First-principles data

## zinc-blende GaP (F-43m), (110) surface, 7.7 Å film
PBE+D3(BJ) results
CBM depth below vacuum: 4.12 eV
measured: electron affinity = 3.45 eV (single crystal, (110) face, cleaved surface, approximate preliminary value, photoemission)

## gray antimony (Sb), neutral B_i, 32 atoms per supercell
DFT-PBE results
density of states within about 0.4 eV of the Fermi energy: 0.342 states/eV per atom

## trigonal In2GaSeS3 (P3m1)
rev-vdW-DF2 results
E_f: -0.55 eV atom⁻¹

## monoclinic Cd8Te3Se5 (Cm)
DFT-PBE results
theoretical density: 5.424 g/cm3
nearest-neighbor distance averaged over all atoms: 2.719 angstrom
lattice parameter a: 15.56 angstrom
b lattice parameter: 8.990 angstrom
lattice constant c: 7.343 angstrom
cell angle beta (conventional cell): 90.01 °

## stranskiite (CuZn2As2O8), (001)-oriented surface, film 12.6 angstroms in thickness
DFT-r2SCAN results
CBM depth below vacuum: 6.07 eV

## orthorhombic Zr2Sc4VTe2 (Amm2)
PET-MAD-S 1.6 (machine-learned potential) results
transverse elastic wave velocity in the polycrystal: 2.607 km/s
Θ_D (elastic): 306.5 K

## orthorhombic CdMg3SeTe2S (Pmm2)
DFT (LDA) results
cell volume per atom: 28.4 Å³/atom

## orthorhombic WMoO6 (Pmn2_1), 2D sheet, 3L
rVV10 results
nearest-neighbor distance averaged over all atoms: 1.791 angstrom
vertical distance between the top and bottom atoms: 20.71 angstrom
mean interlayer distance: 7.149 angstrom

## monoclinic In5P4As (Cm), neutral v_In (site 4 of 5), 30-atom supercell, referenced to the pure elements
DFT-r2SCAN results
formation enthalpy: 4.89 eV

## zincblende aluminum nitride(110) surface, film 9.3 angstroms in thickness
RPBE results
remark: doubtful: it includes the strain energy of another functional's geometry
specific surface energy: 2.12 J m⁻²

## orthorhombic Mo3ReS8 (Pmm2), As_S (site 3 of 4), As doping level: 3.12%
rev-vdW-DF2 results
remark: doubtful: the average over energy may be far from the value at the Fermi level itself, and can even change the other way
density of states within about 0.4 eV of the Fermi energy: 0.236 states/eV per atom

## orthorhombic NiFe(001) surface (Pmma), film 4.3 angstroms in thickness
DFT-r2SCAN results
nearest-neighbor distance averaged over all atoms: 2.404 angstrom
height difference between the highest and lowest nuclei in the film: 2.447 angstrom
minimum atomic pair distance r_min: 2.404 angstrom

## Si3C2Ge (C2221), (110) surface, 9.1 Å film
DFT-PBE results
CBM depth below vacuum: 4.14 eV

## NbMoAl10 (R-3), neutral Mo-on-Nb antisite, 48-atom cell, from the pure elements
rev-vdW-DF2 results
remark: doubtful: it includes the strain energy of another functional's geometry
formation enthalpy: -0.05 eV

## trigonal ScGaN2(11-20) surface (P3m1), film 6.8 angstroms in thickness
SCAN results
ionization potential: 4.62 eV

## trigonal Ga3Al2InN6 (P31m)
DFT-r2SCAN results
K_0: 191 GPa

## monoclinic Li5Al4 (C2/m), Zn_Al (next to 3 Al and 11 Li), 1 of 32 replaced
DFT (LDA) results
density of states within about 0.4 eV of the Fermi energy: 0.164 states/eV per atom

## trigonal MnFe2(0001) surface (P-3m1), film 4.8 angstroms in thickness
MEAM (force field) results
specific surface energy: 2.03 J m⁻²

## rhombohedral Ca2MgP2O8 (R-3m)
revTPSS results
E_f: -2.73 eV atom⁻¹

## rhombohedral Mg2GeSiO6 (R3), neutral v_Ge, 40-atom supercell, referenced to the pure elements
PBE+D3(BJ) results
remark: doubtful: it includes the strain energy of another functional's geometry
formation enthalpy: 10.47 eV

## InGaSe2 (Pm), sheet, 2 layers
HSE06@PBE results
ionization potential: 5.90 eV

## cubic cesium chloride (Pm-3m), Br_Cl, 1 of 16 replaced
DFT-PBEsol results
remark: doubtful: it includes the strain energy of another functional's geometry
substitution energy E_sub: 0.24 eV

## SnSi3C4 (P3m1)
PBE+D3 results
calculated widest band gap in the vicinity of the Fermi level: 1.062 eV
calculated energy separation between the highest filled and lowest empty states: 1.062 eV

## monoclinic TaNbO5 (Pm), N_O (next to 2 Ta), 1 of 20 replaced
DFT-PBEsol results
total spin magnetic moment of the cell: 1 Bohr magnetons
highest spin moment of any atom: 0.557 Bohr magnetons